Relaxed structures from a DFT study of HCl adsorbed on Si-terminated TaSi2(10-12) precovered with 5.2 Cl per nm²

They can include metastable forms and reference structures, such as a clean host or a free molecule. Learned potentials proposed many of the starting structures, and made any amorphous part.

A slab (Cl9HSi60Ta27), relaxed in rev-vdW-DF2 with the first 45 atoms held:
97
Lattice="14.3049 0 0 -4.6427 10.6756 0 0 0 25" pbc="T T F"
Si 10.787 1.638 6
Si 6.519 2.264 6.038
Si -0.298 5.197 6
Si 9.74 5.822 6.038
Si 2.923 8.755 6
Si -1.344 9.381 6.038
Si 13.721 0.529 6.488
Si 2.636 4.087 6.488
Si 5.857 7.646 6.488
Ta 8.317 0.564 6.88
Si 4.068 1.101 6.86
Ta 11.538 4.123 6.88
Si 7.289 4.66 6.86
Ta 0.454 7.681 6.88
Si 10.509 8.218 6.86
Ta 0.257 3.004 7.31
Ta 3.478 6.563 7.31
Ta 6.698 10.121 7.31
Ta 1.67 0.107 7.74
Ta 4.891 3.665 7.74
Ta 8.112 7.224 7.74
Si 9.069 3.049 7.759
Si -2.015 6.607 7.759
Si 1.205 10.166 7.759
Si 12.182 1.921 8.132
Si 1.098 5.48 8.132
Si 4.319 9.038 8.132
Si 6.761 2.045 8.581
Si 2.493 2.671 8.62
Si 9.981 5.604 8.581
Si 5.714 6.229 8.62
Si -1.103 9.162 8.581
Si 8.935 9.788 8.62
Si 9.695 0.936 9.069
Si -1.389 4.494 9.069
Si 1.831 8.053 9.069
Si 0.042 1.508 9.442
Si 3.263 5.067 9.442
Si 6.483 8.625 9.442
Ta 4.291 0.971 9.461
Ta 7.512 4.53 9.461
Ta 10.733 8.088 9.461
Ta 10.536 3.411 9.891
Ta -0.548 6.97 9.891
Ta 2.672 10.528 9.891
Ta 11.955 0.527 10.282
Si 5.059 3.45 10.319
Ta 0.871 4.083 10.282
Si 8.278 7.005 10.32
Ta 4.087 7.632 10.275
Si -2.811 10.563 10.32
Si 8.185 2.317 10.7
Si 11.401 5.884 10.694
Si 0.314 9.441 10.695
Si 12.781 3.087 11.13
Si 1.695 6.643 11.129
Si 4.912 10.199 11.136
Si 2.665 2.45 11.245
Si 5.892 6.011 11.243
Si 9.109 9.566 11.243
Si 5.671 1.358 11.738
Si 8.901 4.917 11.744
Si -2.186 8.473 11.749
Ta 0.25 1.424 11.982
Ta 3.47 4.982 11.984
Ta 6.695 8.539 11.991
Si 10.429 1.864 12.178
Si -0.674 5.422 12.159
Si 2.556 8.993 12.163
Ta 3.318 0.251 12.412
Ta 6.542 3.81 12.415
Ta 9.766 7.366 12.416
Ta 7.924 0.846 12.841
Ta 11.171 4.386 12.803
Ta 0.085 7.941 12.809
Si 12.217 0.326 12.909
Si 1.097 3.887 12.908
Si 4.3 7.397 12.906
Si 4.184 2.816 13.135
Si 7.414 6.37 13.134
Si -3.677 9.93 13.132
Si 8.855 3.139 13.486
Si -2.229 6.678 13.487
Si 0.971 10.236 13.485
Si 5.031 9.796 13.554
Si 13.033 2.768 13.726
Si 1.894 6.278 13.706
Cl 3.318 1.591 14.746
Cl 6.557 5.144 14.753
Cl 9.793 8.699 14.755
Cl 6.674 0.526 15.136
Cl 9.964 4.032 15.138
Cl -1.121 7.569 15.14
Cl -0.925 2.362 15.775
Cl 2.28 5.878 15.796
H 3.788 7.474 16.269
Cl 4.701 8.386 16.525

A slab (Cl9HSi60Ta27), relaxed in rev-vdW-DF2 with the first 45 atoms held:
97
Lattice="14.3049 0 0 -4.6427 10.6756 0 0 0 25" pbc="T T F"
Si 10.787 1.638 6
Si 6.519 2.264 6.038
Si -0.298 5.197 6
Si 9.74 5.822 6.038
Si 2.923 8.755 6
Si -1.344 9.381 6.038
Si 13.721 0.529 6.488
Si 2.636 4.087 6.488
Si 5.857 7.646 6.488
Ta 8.317 0.564 6.88
Si 4.068 1.101 6.86
Ta 11.538 4.123 6.88
Si 7.289 4.66 6.86
Ta 0.454 7.681 6.88
Si 10.509 8.218 6.86
Ta 0.257 3.004 7.31
Ta 3.478 6.563 7.31
Ta 6.698 10.121 7.31
Ta 1.67 0.107 7.74
Ta 4.891 3.665 7.74
Ta 8.112 7.224 7.74
Si 9.069 3.049 7.759
Si -2.015 6.607 7.759
Si 1.205 10.166 7.759
Si 12.182 1.921 8.132
Si 1.098 5.48 8.132
Si 4.319 9.038 8.132
Si 6.761 2.045 8.581
Si 2.493 2.671 8.62
Si 9.981 5.604 8.581
Si 5.714 6.229 8.62
Si -1.103 9.162 8.581
Si 8.935 9.788 8.62
Si 9.695 0.936 9.069
Si -1.389 4.494 9.069
Si 1.831 8.053 9.069
Si 0.042 1.508 9.442
Si 3.263 5.067 9.442
Si 6.483 8.625 9.442
Ta 4.291 0.971 9.461
Ta 7.512 4.53 9.461
Ta 10.733 8.088 9.461
Ta 10.536 3.411 9.891
Ta -0.548 6.97 9.891
Ta 2.672 10.528 9.891
Ta 11.955 0.526 10.281
Si 5.057 3.45 10.32
Ta 0.871 4.083 10.281
Si 8.279 7.005 10.319
Ta 4.089 7.633 10.277
Si -2.81 10.563 10.319
Si 8.185 2.318 10.698
Si 11.402 5.883 10.695
Si 0.315 9.441 10.695
Si 12.781 3.087 11.127
Si 1.697 6.647 11.133
Si 4.908 10.191 11.131
Si 2.665 2.45 11.245
Si 5.888 6.011 11.246
Si 9.109 9.565 11.242
Si 5.67 1.357 11.738
Si 8.902 4.915 11.744
Si -2.187 8.472 11.75
Ta 0.248 1.422 11.982
Ta 3.468 4.983 11.986
Ta 6.696 8.537 11.988
Si 10.425 1.866 12.174
Si -0.67 5.424 12.163
Si 2.557 8.992 12.168
Ta 3.318 0.251 12.413
Ta 6.542 3.809 12.416
Ta 9.765 7.365 12.417
Ta 7.926 0.847 12.839
Ta 11.171 4.386 12.806
Ta 0.083 7.941 12.807
Si 12.209 0.333 12.902
Si 1.102 3.888 12.905
Si 4.303 7.414 12.919
Si 4.184 2.815 13.135
Si 7.415 6.368 13.132
Si -3.676 9.929 13.132
Si 8.856 3.138 13.488
Si -2.23 6.68 13.489
Si 0.974 10.234 13.485
Si 5.111 9.88 13.554
Si 13.036 2.773 13.708
Si 1.904 6.29 13.729
Cl 3.321 1.589 14.747
Cl 6.563 5.144 14.755
Cl 9.785 8.704 14.755
Cl 6.683 0.521 15.136
Cl 9.965 4.029 15.143
Cl -1.122 7.571 15.139
Cl -0.913 2.349 15.795
Cl 2.259 5.88 15.777
H 11.868 0.729 16.277
Cl 6.379 10.447 16.579

A slab (Cl9HSi60Ta27), relaxed in rev-vdW-DF2 with the first 45 atoms held:
97
Lattice="14.3049 0 0 -4.6427 10.6756 0 0 0 25" pbc="T T F"
Si 10.787 1.638 6
Si 6.519 2.264 6.038
Si -0.298 5.197 6
Si 9.74 5.822 6.038
Si 2.923 8.755 6
Si -1.344 9.381 6.038
Si 13.721 0.529 6.488
Si 2.636 4.087 6.488
Si 5.857 7.646 6.488
Ta 8.317 0.564 6.88
Si 4.068 1.101 6.86
Ta 11.538 4.123 6.88
Si 7.289 4.66 6.86
Ta 0.454 7.681 6.88
Si 10.509 8.218 6.86
Ta 0.257 3.004 7.31
Ta 3.478 6.563 7.31
Ta 6.698 10.121 7.31
Ta 1.67 0.107 7.74
Ta 4.891 3.665 7.74
Ta 8.112 7.224 7.74
Si 9.069 3.049 7.759
Si -2.015 6.607 7.759
Si 1.205 10.166 7.759
Si 12.182 1.921 8.132
Si 1.098 5.48 8.132
Si 4.319 9.038 8.132
Si 6.761 2.045 8.581
Si 2.493 2.671 8.62
Si 9.981 5.604 8.581
Si 5.714 6.229 8.62
Si -1.103 9.162 8.581
Si 8.935 9.788 8.62
Si 9.695 0.936 9.069
Si -1.389 4.494 9.069
Si 1.831 8.053 9.069
Si 0.042 1.508 9.442
Si 3.263 5.067 9.442
Si 6.483 8.625 9.442
Ta 4.291 0.971 9.461
Ta 7.512 4.53 9.461
Ta 10.733 8.088 9.461
Ta 10.536 3.411 9.891
Ta -0.548 6.97 9.891
Ta 2.672 10.528 9.891
Ta 11.953 0.527 10.285
Si 5.056 3.452 10.318
Ta 0.873 4.084 10.28
Si 8.28 7.009 10.315
Ta 4.09 7.641 10.279
Si -2.813 10.567 10.314
Si 8.188 2.316 10.715
Si 11.404 5.885 10.691
Si 0.301 9.456 10.69
Si 12.786 3.09 11.129
Si 1.7 6.645 11.132
Si 4.907 10.209 11.128
Si 5.894 6.009 11.239
Si 9.114 9.57 11.241
Si 2.666 2.455 11.256
Si 5.685 1.375 11.718
Si 8.91 4.929 11.728
Si -2.181 8.471 11.748
Ta 0.252 1.424 11.991
Ta 3.476 4.978 11.992
Ta 6.697 8.536 11.98
Si 10.451 1.875 12.199
Si -0.66 5.425 12.162
Si 2.625 8.935 12.189
Ta 3.332 0.242 12.383
Ta 6.548 3.814 12.415
Ta 9.766 7.371 12.415
Ta 11.178 4.394 12.803
Ta 0.092 7.94 12.818
Si 12.227 0.342 12.908
Ta 7.952 0.838 12.887
Si 1.115 3.893 12.908
Si 4.365 7.4 12.911
Si 4.217 2.805 13.129
Si 7.423 6.372 13.13
Si -3.664 9.934 13.131
Si 8.868 3.167 13.448
Si 1.024 10.244 13.378
Si -2.236 6.68 13.486
Si 5.232 9.902 13.633
Si 13.059 2.812 13.728
Si 1.949 6.336 13.731
Cl 3.501 1.53 14.767
Cl 6.578 5.158 14.759
Cl 9.794 8.711 14.754
Cl 9.96 4.001 15.136
Cl -1.107 7.563 15.13
Cl 7.625 0.854 15.583
Cl -0.921 2.383 15.775
Cl 2.327 5.941 15.778
Cl 5.501 9.558 15.808
H 8.694 0.038 15.931

A slab (Cl9HSi60Ta27), relaxed in rev-vdW-DF2 with the first 45 atoms held:
97
Lattice="14.3049 0 0 -4.6427 10.6756 0 0 0 25" pbc="T T F"
Si 10.787 1.638 6
Si 6.519 2.264 6.038
Si -0.298 5.197 6
Si 9.74 5.822 6.038
Si 2.923 8.755 6
Si -1.344 9.381 6.038
Si 13.721 0.529 6.488
Si 2.636 4.087 6.488
Si 5.857 7.646 6.488
Ta 8.317 0.564 6.88
Si 4.068 1.101 6.86
Ta 11.538 4.123 6.88
Si 7.289 4.66 6.86
Ta 0.454 7.681 6.88
Si 10.509 8.218 6.86
Ta 0.257 3.004 7.31
Ta 3.478 6.563 7.31
Ta 6.698 10.121 7.31
Ta 1.67 0.107 7.74
Ta 4.891 3.665 7.74
Ta 8.112 7.224 7.74
Si 9.069 3.049 7.759
Si -2.015 6.607 7.759
Si 1.205 10.166 7.759
Si 12.182 1.921 8.132
Si 1.098 5.48 8.132
Si 4.319 9.038 8.132
Si 6.761 2.045 8.581
Si 2.493 2.671 8.62
Si 9.981 5.604 8.581
Si 5.714 6.229 8.62
Si -1.103 9.162 8.581
Si 8.935 9.788 8.62
Si 9.695 0.936 9.069
Si -1.389 4.494 9.069
Si 1.831 8.053 9.069
Si 0.042 1.508 9.442
Si 3.263 5.067 9.442
Si 6.483 8.625 9.442
Ta 4.291 0.971 9.461
Ta 7.512 4.53 9.461
Ta 10.733 8.088 9.461
Ta 10.536 3.411 9.891
Ta -0.548 6.97 9.891
Ta 2.672 10.528 9.891
Ta 11.953 0.525 10.281
Si 5.058 3.451 10.32
Ta 0.87 4.083 10.279
Si 8.279 7.004 10.318
Ta 4.089 7.635 10.28
Si -2.811 10.564 10.32
Si 8.185 2.317 10.7
Si 11.402 5.884 10.695
Si 0.315 9.442 10.695
Si 12.781 3.088 11.13
Si 1.696 6.644 11.133
Si 4.909 10.197 11.136
Si 2.665 2.451 11.245
Si 5.889 6.012 11.245
Si 9.108 9.566 11.24
Si 5.671 1.359 11.739
Si 8.902 4.916 11.744
Si -2.183 8.47 11.747
Ta 0.249 1.425 11.981
Ta 3.469 4.983 11.986
Ta 6.699 8.539 11.984
Si 10.428 1.866 12.178
Si -0.671 5.422 12.164
Si 2.555 8.992 12.162
Ta 3.32 0.252 12.412
Ta 6.542 3.81 12.416
Ta 9.764 7.367 12.414
Ta 7.926 0.847 12.843
Ta 11.171 4.386 12.805
Ta 0.084 7.94 12.807
Si 12.214 0.325 12.904
Si 1.101 3.884 12.904
Si 4.299 7.404 12.923
Si 4.183 2.817 13.136
Si 7.414 6.37 13.131
Si -3.675 9.931 13.122
Si 8.855 3.14 13.489
Si -2.23 6.68 13.487
Si 0.973 10.234 13.483
Si 5.047 9.807 13.552
Si 13.032 2.766 13.726
Si 1.892 6.276 13.729
Cl 3.319 1.589 14.745
Cl 6.561 5.148 14.754
Cl 9.802 8.695 14.779
Cl 6.672 0.526 15.138
Cl 9.965 4.034 15.14
Cl -1.121 7.571 15.138
Cl -0.936 2.331 15.773
Cl 2.255 5.877 15.777
H 7.511 9.196 15.761
Cl 6.399 9.015 16.41
